Simulation summary

Calculations on zinc blende GaN with Sc on 50% of the cation sites (stress-free, one quasi-random Ga24Sc24N48 cell) with GGA-PBEsol (remark: not checked against measurements) yield a relative energy (wurtzite phase = 0) of 64.7 meV per formula unit.
With PBE0-D3(BJ), we obtain for gaseous WOF4 (10 Pa in 100 Pa of N2) (remark: not checked against measurements) a log10 of the equilibrium monomer fraction at 100 °C, per formula unit of 0.0, a log10 of the equilibrium monomer fraction at 200 °C, per formula unit of 0.0, a log10 of the equilibrium monomer fraction at 300 °C, per formula unit of 0.0 and a log10 of the equilibrium monomer fraction at 400 °C, per formula unit of 0.0.
Calculations on randomly located nitrogen interstitial defects (N_i) in orthorhombic NiSi in Pnma (12.0 for every 100 atomic sites of the perfect crystal) with GGA-PBEsol (remark: a cell changed shape, which a film might not allow) yield a typical N–N NN distance of 3.44 Å, a typical shortest N–Ni distance for each N atom of 1.93 Å, a typical shortest N–Si distance for each N atom of 1.74 Å, a typical Ni–Ni NN distance of 2.57 Å, a typical shortest Ni–Si distance for each Ni atom of 2.26 Å and a typical Si–Si NN distance of 2.66 Å.
With DD-r2SCAN, we obtain for Sn on In's site next to a vacancy of In in InGaZnO4 in P2/m (with its cations ordered, in its lowest form at each charge) (remark: the supercell may bias an open shell's anisotropy; not checked against measurements) a lowest eigenvalue of the elastic dipole tensor in charge state -1, with the Fermi level at the VBM (positive for lattice expansion) of -4.6 eV, a median eigenvalue of P_ij for q = -1 and E_F = E_v (positive = lattice expansion) of -1.8 eV and a maximum principal elastic dipole, charge -1, E_F − E_VBM = 0 (positive for expansion) of 2.5 eV.
With HSE, we obtain for a Si atom (bonded to 2 O at 1.61 to 1.63 Å and 2 Si at 2.40 to 2.45 Å; 1.7 Å from the defect's centre; 1.3 Å into the Si from the interface) at a regular Si-Si bond with added S (charge 0; 1.6 Å into the Si from the interface) in a stack of model 2 of the SiO2/Si(001) interface (remark: one small model of the interface; the passivant doesn't stay bonded at the defect; the named bond stays whole, and another breaks) a q_IAO(Si) in the ground state of 1.03 e.
Calculations on AlN(0001) with 75% of the surface Al atoms terminated by NH2 and 25% by NH3, after adsorption of 1.0 HF/nm² (periodic surface cell, 1.00 nm² in area) with HSE06//r2SCAN+rVV10 (remark: the polar slab has an unscreened field) yield a highest occupied state of the slab's upper half relative to the vacuum level of -5.57 eV and a LUMO energy of the top half of the slab with respect to the vacuum level of -0.75 eV.
With RPBE//r2SCAN+rVV10, we obtain for the etch step (*O)3SiCl + HF(g) + H2O(g) → (*O)3SiF + HCl(g) + H2O(g) (HF replacing Cl, with H2O as the proton's relay) on α-cristobalite SiO2(101) surface with a coverage of 4.9 Cl/nm² (simulation box with 1.63 nm² in-plane area) (remark: r2SCAN+rVV10 missed its lab check on barriers; a higher saddle may lie on the way) an activation barrier relative to the adsorbed reactants of 1.00 eV, an energy of the transition state with respect to the infinitely separated reactants of 0.90 eV and a reverse barrier height measured from the adsorbed product state of 1.41 eV.
With RPBE + Boltzmann transport with electron-phonon scattering, we obtain for L12 AgPt3 in Pm-3m (remark: the same calculation in r2SCAN missed its lab check) a phonon-limited electrical resistivity at 295 K of 9.90 micro-ohm cm and an electron mean free path at 295 K, ρλ/ρ_ph of 7.14 nm.
Calculations on single Sn atom on freestanding 1H-MoS2 monolayer with two adjacent S column vacancies (four S atoms missing) with rev-vdW-DF2 on r2SCAN+rVV10 geometries (remark: not checked against measurements) yield a penetration barrier through the sheet from the landing site of 2.60 eV.
Calculations on the band of the Si-H stretch of SiH bonded to Ge and two Si (one mode per cell) at the reacting site after the step Si2H6(g) → Si2H5* + H* (at the two atoms of one dimer (bare Si and bare Ge)) on adsorbate-free Si(001)-(2x1) (computational cell 2.4 nm² in area) with r2SCAN+rVV10 (remark: not checked against measurements; this method's intensities are noisy on Si and Ge, and weak ones by twofold or more; the product may have lower forms) yield an absolute IR intensity A per cell (E-field perpendicular to the surface) of 9.8 km/mol.
Calculations on the third transition state in the aqueous cleavage of the Ti-O bond of Ti(OH)2F-OTi(OH)3 (a cluster model of TiO2) by H2O2 (keeping its O-O bond) (3 further explicit waters, etchant at 1 mol/L, a path on which the metal first binds the new group; at this point: Ti-O forms and 2 H transfers) with ωB97M-V/SMD//B3LYP-D4 yield a Wiberg bond index of the Ti–O bond to the leaving group of 1.15, an IAO partial charge of the central Ti of 1.51 e, an IAO-derived partial atomic charge on the O being displaced of -0.75 e and a Wiberg bond order of the Ti–O bond being formed of 0.51.
With r2SCAN-D4//ωB97X-D3(BJ), we obtain for the gas-phase ion-pair formation e⁻ + ZnMe(NEt2) → Zn(NEt2)⁺ + CH3⁻ + e⁻ (remark: not checked against measurements) a thermochemical onset at 0 K of 10.16 eV.
With r2SCAN + T-matrix and Boltzmann transport, we obtain for substitutional Sn on the Ga site (Sn_Ga) in GaAs (defects of charge +1 at 1×10²⁰ cm⁻³, 300 K, single-mode relaxation time approximation, no scattering by free electrons or holes) (remark: this method missed its lab check on dopants that give free carriers; the defect's scattering is probably a little low) a frequency up to which the spectral thermal conductivity integrates to 50% of κ_lat of 1.7 THz and a phonon mean free path Λ corresponding to a normalized cumulative thermal conductivity of 50% of 180 nm.
Calculations on a freestanding 1.27-nm-thick (111)-oriented thin film of cubic CoSi in P2_13 (20 atomic planes, top and bottom surfaces differ, upper one terminated by Co and cut 0.71 Å above the nearest underlying Si plane) with r²SCAN (remark: magnetic here, unlike the bulk, perhaps spuriously; functionals differ widely on its moments) yield a largest local magnetic moment on any atom of 0.85 μ_B, a minimum local magnetic moment (negative if antiparallel to the largest) of -0.53 μ_B and a net magnetic moment per 40-atom cell (sum of atomic moments) of 6.42 μ_B.
With HSE06 on r2SCAN geometries, we obtain for an In atom (bonded to 5 O at 2.05 to 2.21 Å) in amorphous In-Zn-O with In:Zn = 1:2 (pristine, quenched model 1) (remark: such values missed their lab check, which had only other elements; a learned potential made the glass) a quadrupole coupling constant C_Q of ¹¹⁵In of -206 MHz.
With RPBE//rev-vdW-DF2, we obtain for BH* + * → B* + H* on Ir(111), with * a surface site (remark: not checked against measurements) a ΔE_rxn (species adsorbed separately) of 0.34 eV.
Calculations on the gas-phase dissociative ionization e⁻ + AlMeI → AlMe + I⁺ + 2 e⁻ with ωB97M-V//ωB97X-D3(BJ) (remark: not checked against measurements) yield a thermochemical onset at 0 K of 12.30 eV.
With ωB97M-V/SMD//B3LYP-D4, we obtain for oxidative attack by H2O2 on the Ge–H bond of GeF3-H in water (stepwise oxidation mechanism, 3 additional explicit waters, etchant concentration 1 mol/L) (remark: this method missed its lab check; the change with temperature is unreliable; probably too high, as this functional overestimates saddles with a long O-O bond; ωB97M-V's barriers for Ge and SiGe are far above those from measured etch rates) a largest free energy barrier at 80 °C measured from the reactants or any preceding minimum of 120.5 kJ/mol and a log10 of the Eyring rate constant per bond (s⁻¹) at 80 °C and 1 M etchant of -5.0.
With ωB97X-D3(BJ), we obtain for gaseous InCl2(NEtMe)⁺ (doublet, cation of: dichloro(ethylmethylamido)indium) (remark: the ion is at best metastable) an In–Cl interatomic distance (central atom to ligand) of 2.249 Å, an In–N interatomic distance of 2.175 Å, a Cl–In–Cl interatomic angle of 141 degrees, a smallest Cl–In–N valence angle of 109 degrees and a largest ∠Cl–In–N of 110 degrees.
Calculations on the isolated neutral Cl–Zr diatomic system (lowest electronic state found, head-on collision, vs. center-of-mass energy) with scalar-relativistic CCSD(T) (remark: not checked against measurements; less sure, as one determinant describes the pair poorly) yield a r_min at 1 eV of 1.738 Å and a r_min at 3 eV of 1.678 Å.
Calculations on tricarbonyl(trimethylenemethane)ruthenium adsorbed on a full inhibitor layer of CF3COOH (bound by CF3COOH → C2O2F3* + ½ H2; 5.6 per nm²), less one molecule per cell, on clean TiN(100) surface (1.78 nm² supercell, gas pressure 10 Pa) with transition-state theory on optB88-vdW//r2SCAN+rVV10 (remark: not checked against measurements; its electronic state is in doubt; with estimated vibrations) yield a base-10 logarithm of the equilibrium fractional coverage of the intact adsorbate at 250 °C, without reactions of -6.8.
Calculations on Cl_W substitutional defect at the coincidence-site interface of tetragonal-phase WSi2(110) and N-terminated TiN(111) (solute coverage 1 atom per 0.71 nm², 4:9 coincidence cell, 0.2° rotation, TiN strained 1.2% and 0.4%) with GGA-PBEsol (remark: not checked against measurements; an idealized interface, with no sites tried inside the TiN; the solute relaxes over 1 Å off that site) yield a solute binding energy at the most stable site relative to a substitutional site in bulk WSi2, negative if bound of -4.23 eV.
Calculations on Pt(CH2)(CH3)(cod) adsorbed on Si-terminated PtSi(011) (axes b < a < c) (cod: 1,5-cyclooctadiene) with rev-vdW-DF2 (remark: this method missed its lab check) yield a formation energy referenced to solid Pt and gas-phase CH4 and H2 of 7.75 eV.
Calculations on Rh thermal ALD on the Rh(111) surface with Rh(acac)3 as the precursor and H2 as the co-reactant (doses: 10 Pa for 2 s then 100 Pa for 10 s, with 5 s purges, acac: acetylacetonate) with a mean-field microkinetic model on rev-vdW-DF2 (worse than guessing on published processes) (remark: this model missed its lab check; the model has no sink for the precursor's carbon, so any that stays limits growth; no sign that the precursor is stable; the precursor may go on decomposing, so the real window may end far lower; the film may be impure) yield a top of the ALD temperature window over a 50 to 400 °C sweep of 400 °C.
Calculations on a C atom (in CH3; bonded to 3 H, and to 3 Cu of the surface) of the adsorbed product of the step SiMe3* → SiMe2* + Me* (earlier: SiMe3(NMe2) dissociates at its bond to NMe2) on bare Cu(111) (coverage 1.14 per nm²) with r2SCAN on r2SCAN+rVV10 geometries (remark: the product may have lower forms) yield an atoms-in-molecules (AIM) charge on C in the ground state of -0.48 e, a final-state Bader charge of C, including the core-hole charge of -1.20 e and a change in adsorbate Bader electron population from the ground state to the core-hole state (overestimates electron transfer) of 0.70.
With r²SCAN, we obtain for monoclinic (P21/c) Hf0.5Zr0.5O2 with Sc on 12.5% of the cation sites and compensating vacancies on 3.12% of the O sites (stress-free, one quasi-random Hf14Zr14Sc4O62 cell) (remark: not checked against measurements) a computed bandgap energy (counting any defect levels) of 3.92 eV.
With r2SCAN+rVV10, we obtain for wurtzite-type GaN ((0001) film, +2% biaxial strain, single-domain) (remark: not checked against measurements) a C11 of 329 GPa, a C12 of 106 GPa, a C13 of 90 GPa, a C33 of 362 GPa and a C44 of 100 GPa.
Calculations on gaseous SiH2(NiPr2) (name: (diisopropylamido)dihydridosilicon) with B2GP-PLYP-D3(BJ)//ωB97X-D3(BJ) (remark: not checked against measurements) yield a first vertical ionization energy of 6.65 eV, an IE_ad of 5.90 eV, an EA_v of 0.21 eV, an adiabatic electron affinity EA_ad of 0.97 eV and an anion vertical electron detachment energy (VEDE) of 1.75 eV.
Calculations on C on O's site in a stack of amorphous HfO2 between Ti3AlC(001) electrodes (in the electrode's outer plane at interface 1, at a site bonded to 1 Al + 2 Hf, 7.2×10¹³ per cm²) with HSE (remark: one site in one model; the defect moves or rebonds away from this site; includes a wider rearrangement of the stack; another form of the defect shifts it differently; run without spin; only its sign was checked against measurements) yield a change in n-type Schottky barrier height, ΔSBH_n (positive with rising EWF) of 0.14 eV.
With transition-state theory on rev-vdW-DF2//r2SCAN+rVV10, we obtain for the reaction CH3* + H* → CH4(g) (recombinative desorption) at an atom of a step's edge and a top atom bonded to it (Si-CH3 and C-H) on otherwise H-terminated 4H-SiC(000-1) with bilayer steps (slab model with a 2.62 nm² lateral cell) (remark: r2SCAN+rVV10 missed its lab check on barriers) a log k (base 10, s⁻¹), 1100 °C of 1.9, a log k (base 10, s⁻¹), 1350 °C of 3.7 and a log k (base 10, s⁻¹), 1600 °C of 5.1.
Calculations on the SiI2CH2CHCH2* → CH2CHCH2* + SiI2* reaction on nickel-terminated δ-Ni2Si(100) (axes b < a < c) with harmonic transition-state theory on rev-vdW-DF2 (remark: this method missed its lab check on barriers; a bond is so stretched that an adsorbate may be little more than its pieces) yield a base-10 logarithm of the per-site reverse rate constant in s⁻¹ at 300 °C and unit coverages of 5.3.
With ωB97M-V//r2SCAN+rVV10, we obtain for the reaction O-H* + O-Hf(NEtMe)3* → (O)2Hf(NEtMe)2* + HNEtMe (later ligand exchange; following O-H* + Hf(NEtMe)4 → O-Hf(NEtMe)3* + HNEtMe; the grafted Hf is bonded to one O and one OH of the surface) on hydroxylated h-La2O3(0001) with 10.0 OH/nm² (slab model with a 1.20 nm² lateral cell) (remark: not checked against measurements) a reaction energy including product desorption of 0.39 eV, a reaction energy to the separated products at the best site found of 0.35 eV, a reaction energy with products still adsorbed of -0.57 eV and an E_des (product) of 0.96 eV.